HSE06 run on threefold-coordinated As with a dangling bond, bonded to one As, one Ga and one In, near the interface of Al2O3 on the As-terminated In0.5Ga0.5As(001) surface, 1.3 Å into the In0.5Ga0.5As from interface 1, the upper As-terminated (001) face of In0.5Ga0.5As against Al2O3, total charge +1, reaction: As-H + H on an anion → bare As + H2 (remark: one path at one site in one model; the reactants have a lower arrangement; not checked against measurements) finished: forward barrier = 0.95 eV, reaction energy (final less initial state) = -0.25 eV
r2SCAN run on near-interface V_O in a HfO2/SiO2/Si(001) heterostructure, 0.1 Å into the amorphous SiO2 from interface 3, the second interface of SiO2 with HfO2, total charge +1, reaction: H in the O vacancy → the vacancy + H on a nearby anion (remark: one path at one site in one model; not checked against measurements) finished: forward barrier = 2.12 eV, reverse barrier = 0.14 eV, reaction energy (final less initial state) = 1.98 eV
r2SCAN run on C₃-back-bonded Si dangling bond near the polar-face interfaces of nitrided SiO2 with 4H-SiC, 0.7 Å into the 4H-SiC from interface 1, the Si face, (0001), of 4H-SiC against nitrided SiO2, total charge +1, reaction: Si-H + H on an anion → bare Si + H2 (remark: one path at one site in one model; the same calculation in HSE06 missed its lab check) finished: forward barrier = 1.08 eV, reverse barrier = 0.08 eV, reaction energy (final less initial state) = 1.00 eV
HSE06 run on an N dangling bond (backed by three Ga) near the interface of Si3N4 on the polar faces of GaN, 0.8 Å into the GaN from interface 2, the N face, (000-1), of GaN against Si3N4, total charge 0, reaction: N-H + H′2 → N-H′ + HH′ (remark: one path at one site in one model; an end point may not be fully relaxed; more than one step, with one saddle converged; the path dips below its start; not checked against measurements) finished: forward barrier = 0.86 eV
HISS run on three-coordinated Si dangling-bond site (all three neighbours O) near the interface of SiO2 on a Si(001) substrate, interface model 2, 2.6 Å into the amorphous SiO2 from interface 1, total charge 0, reaction: among the atoms of Si• + HCl, a step that breaks H-Cl and Si-H and forms Si-H and Si-Cl (remark: one path at one site in one model; a more direct path may be much lower; the dangling bond's spin starts on another atom; not checked against measurements) finished: forward barrier = 1.21 eV, reverse barrier = 0.97 eV
HISS run on O vacancy near the interface of an amorphous HfO2 layer on a WSe2 monolayer, 3.2 Å into the amorphous HfO2 from interface 1, total charge +1, reaction: H in the O vacancy → the vacancy + H on a nearby anion (remark: one path at one site in one model; not checked against measurements) finished: forward barrier = 2.19 eV, reverse barrier = 0.20 eV, reaction energy (final less initial state) = 1.99 eV
r2SCAN run on Si dangling bond (back-bonded to two Ge and one Si) near the HfO2/SiO2/Si0.75Ge0.25(001) interface with Si0.75Ge0.25 strained to Si, 0.6 Å into the Si0.75Ge0.25 from interface 4, the lower (001) face of Si0.75Ge0.25 against SiO2, total charge 0, reaction: Si-F + H2O → Si-OH + HF (remark: one path at one site in one model; not checked against measurements) finished: forward barrier = 1.60 eV, reverse barrier = 1.33 eV, reaction energy (final less initial state) = 0.27 eV
HSE06 run on oxygen vacancy near the a-HfO2/a-Al2O3 interface, 1.9 Å into the amorphous Al2O3 from interface 1, total charge +2, reaction: H in the O vacancy + H on a nearby anion → the vacancy + H2 (remark: one path at one site in one model; not checked against measurements) finished: forward barrier = 0.54 eV, reverse barrier = 0.12 eV, reaction energy (final less initial state) = 0.41 eV
r2SCAN run on O vacancy close to the o-Hf0.5Zr0.5O2(100)/a-SiO2 heterointerface, 1.8 Å into the amorphous SiO2 from interface 1, total charge 0, reaction: Si-Si + H2O → Si-OH + H-Si (remark: one path at one site in one model; the bonds that change differ from those named; not checked against measurements) finished: forward barrier = 2.13 eV, reverse barrier = 1.81 eV, reaction energy (final less initial state) = 0.32 eV
r2SCAN run on an O vacancy near the interface of amorphous SiO2 on amorphous InGaZnO4 (model 2), 0.5 Å into the amorphous SiO2 from interface 2, total charge +2, reaction: H in the O vacancy + H on a nearby anion → the vacancy + H2 (remark: one path at one site in one model; the reactants have a lower arrangement; not checked against measurements) finished: forward barrier = 0.22 eV, reaction energy (final less initial state) = -0.45 eV
HISS run on V_N near the SiO2/GaN interface on the polar faces of GaN, 3.9 Å into the GaN from interface 1, the Ga face, (0001), of GaN against SiO2, total charge +2, reaction: H in the N vacancy → the vacancy + H on a nearby anion (remark: one path at one site in one model; not checked against measurements) finished: forward barrier = 2.50 eV, reverse barrier = 1.51 eV, reaction energy (final less initial state) = 0.99 eV
HSE06 run on Si dangling bond back-bonded to two O atoms and one Si atom near the SiO2/Si0.75Ge0.25(110) interface (Si0.75Ge0.25 strained to Si), 1.4 Å into the amorphous SiO2 from interface 1, total charge +1, reaction: Si-H + H on an anion → bare Si + H2 (remark: one path at one site in one model; this method missed its lab check) finished: forward barrier = 0.44 eV, reverse barrier = 0.33 eV, reaction energy (final less initial state) = 0.11 eV
HISS run on missing O atom near the interface of an Al2O3 film on GaN(0001), 1.1 Å into the amorphous Al2O3 from interface 1, the Ga face, (0001), of GaN against Al2O3, total charge 0, reaction: the O vacancy + H2 → 2 H on its cations (remark: one path at one site in one model; not checked against measurements) finished: forward barrier = 0.43 eV, reverse barrier = 2.21 eV, reaction energy (final less initial state) = -1.78 eV
HSE06 run on oxygen vacancy near the a-HfO2/a-In3GaZn2O8 interface, 6.3 Å into the amorphous In3GaZn2O8 from interface 2, total charge +1, reaction: H in the O vacancy → the vacancy + H on a nearby anion (remark: one path at one site in one model; may include a change elsewhere in the stack; not checked against measurements) finished: forward barrier = 1.41 eV
HISS run on near-interface regular oxygen atom, a-HfO2 on a-InGaZn4O7, 0.8 Å into the amorphous HfO2 from interface 2, total charge +1, reaction: O-H → H on another O, sought towards the channel's middle (remark: one path at one site in one model; an end point may not be fully relaxed; may include a change elsewhere in the stack; not checked against measurements) finished: forward barrier = 0.19 eV, reverse barrier = 0.23 eV, reaction energy (final less initial state) = -0.04 eV
r2SCAN run on near-interface regular oxygen atom, a-HfO2 on a-In2O3, 1.7 Å into the amorphous HfO2 from interface 2, total charge +1, reaction: O-H → H on another O, sought towards the channel's middle (remark: one path at one site in one model; not checked against measurements) finished: forward barrier = 0.12 eV
RPBE run on a Ga dangling bond (backed by three N) near the interface of Al2O3 on Al0.25Ga0.75N(0001), 0.9 Å into the Al0.25Ga0.75N from interface 1, the Ga face, (0001), of Al0.25Ga0.75N against Al2O3, total charge 0, reaction: Ga-H + H2O → Ga-OH + H2 (remark: one path at one site in one model; not checked against measurements) finished: forward barrier = 0.92 eV
r2SCAN run on dangling bond of N3≡Si• type near the Si3N4 interface with both polar faces of Al0.25Ga0.75N, 5.1 Å into the amorphous Si3N4 from interface 2, the N face, (000-1), of Al0.25Ga0.75N against Si3N4, total charge +1, reaction: Si-H + H on an anion → bare Si + H2 (remark: one path at one site in one model; the H2 is bound to the site; the reactants have a lower arrangement; not checked against measurements) finished: forward barrier = 1.81 eV, reaction energy (final less initial state) = 1.22 eV
r2SCAN run on normal Si-Si bond near the interface between Si(001) and Si4O5N2, 0.1 Å into the amorphous Si4O5N2 from interface 2, total charge 0, reaction: among the atoms of Si-Si + H2O, a step that breaks Si-Si and O-H and forms Si-H, Si-O and Si-H (remark: one path at one site in one model; a more direct path may be much lower; not checked against measurements) finished: forward barrier = 2.04 eV, reverse barrier = 0.66 eV
r2SCAN run on oxygen vacancy near the a-Al2O3/a-InGa3Zn2O8 interface, 1.2 Å into the amorphous Al2O3 from interface 1, total charge +2, reaction: H in the O vacancy + H on a nearby anion → the vacancy + H2 (remark: one path at one site in one model; may include a change elsewhere in the stack; not checked against measurements) finished: forward barrier = 1.53 eV, reverse barrier = 0.55 eV, reaction energy (final less initial state) = 0.98 eV
RPBE run on regular Si-Ge bond near the interface of SiO2 on Ge(001), 0.2 Å into the amorphous SiO2 from interface 2, total charge 0, reaction: Si-Ge + H2 → Si-H + H-Ge (remark: one path at one site in one model; the reactants have a lower arrangement; not checked against measurements) finished: forward barrier = 2.04 eV, reaction energy (final less initial state) = 0.99 eV
r2SCAN run on oxygen vacancy near the a-Al2O3/a-InGaZnO4 interface, 1.6 Å into the amorphous InGaZnO4 from interface 2, total charge 0, reaction: the O vacancy + H2 → 2 H on its cations (remark: one path at one site in one model; not checked against measurements) finished: forward barrier = 1.19 eV, reverse barrier = 0.94 eV, reaction energy (final less initial state) = 0.25 eV
LC-ωPBE run on Ge-centred dangling bond with Si₂Ge back-bonds near the SiO2/Si0.5Ge0.5(001) interface with Si0.5Ge0.5 at its own relaxed lattice constant, 0.5 Å into the Si0.5Ge0.5 from interface 2, total charge 0, reaction: Ge• + H2 → Ge-H + H (remark: one path at one site in one model; the released atom ends up bonded, not free; the same calculation in HSE06 missed its lab check) finished: forward barrier = 1.36 eV
r2SCAN run on regular O atom near the interface of amorphous Al2O3 on ZnO(11-20), 2.3 Å into the amorphous Al2O3 from interface 2, total charge +1, reaction: O-H → H on another O, sought towards the channel's middle (remark: one path at one site in one model; an end point may not be fully relaxed; not checked against measurements) finished: forward barrier = 0.48 eV, reverse barrier = 0.68 eV, reaction energy (final less initial state) = -0.20 eV
HISS run on O vacancy near the interface of amorphous Al2O3 on bixbyite In2O3(001), 0.1 Å into the amorphous Al2O3 from interface 1, total charge +1, reaction: H in the O vacancy → the vacancy + H on a nearby anion (remark: one path at one site in one model; not checked against measurements) finished: forward barrier = 1.15 eV, reverse barrier = 1.41 eV, reaction energy (final less initial state) = -0.27 eV
HISS run on a regular Si-Si bond near the interface of SiO2 on relaxed Si0.25Ge0.75(001), 0.7 Å into the Si0.25Ge0.75 from interface 2, total charge +1, reaction: Si-H-Si → Si-Si + H on a nearby anion (remark: one path at one site in one model; not checked against measurements) finished: forward barrier = 2.12 eV
HSE06 run on near-interface regular oxygen atom, a-Al2O3 on a-In3GaZn2O8, 0.4 Å into the amorphous Al2O3 from interface 1, total charge +1, reaction: O-H → H on another O, sought towards the channel's middle (remark: one path at one site in one model; may include a change elsewhere in the stack; not checked against measurements) finished: forward barrier = 0.04 eV, reverse barrier = 1.04 eV, reaction energy (final less initial state) = -1.00 eV
HSE06 run on near-interface N-Si2 dangling bond in the Si2N2O/Si(001) system, 4.6 Å into the amorphous Si2N2O from interface 1, total charge 0, reaction: N-H + H′2 → N-H′ + HH′ (remark: one path at one site in one model; not checked against measurements) finished: forward barrier = 1.69 eV, reverse barrier = 1.69 eV, reaction energy (final less initial state) = 0.00 eV
RPBE run on oxygen vacancy near the a-HfO2/a-InGaZnO4 interface, 1.5 Å into the amorphous HfO2 from interface 2, total charge 0, reaction: the O vacancy + H2 → 2 H on its cations (remark: one path at one site in one model; the reactants have a lower arrangement; not checked against measurements) finished: forward barrier = 0.47 eV, reaction energy (final less initial state) = -0.40 eV
HISS run on regular Si-O bond near the interface of monoclinic HfO2(001) on amorphous SiO2, 0.6 Å into the amorphous SiO2 from interface 1, total charge 0, reaction: Si-O + H2 → Si-H + H-O (remark: one path at one site in one model; the bonds that change differ from those named; may include a change elsewhere in the stack; more than one step, with one saddle converged; not checked against measurements) finished: forward barrier = 2.37 eV, reverse barrier = 1.33 eV
r2SCAN+rVV10 run on threefold-coordinated O with a dangling bond (bonded to three Hf) near the a-HfO2/monolayer-MoS2 interface, 1.8 Å into the amorphous HfO2 from interface 1, total charge 0, reaction: O-H + H′2 → O-H′ + HH′ (remark: one path at one site in one model; not checked against measurements) finished: forward barrier = 0.93 eV, reverse barrier = 0.86 eV, reaction energy (final less initial state) = 0.06 eV
RPBE run on regular Al-Sn bond near the interface of amorphous Al2O3 on SnO(001), 0.7 Å into the SnO from interface 1, total charge 0, reaction: Al-Sn + H2 → Al-H + H-Sn (remark: one path at one site in one model; the reactants have a lower arrangement; not checked against measurements) finished: forward barrier = 2.80 eV, reaction energy (final less initial state) = 2.73 eV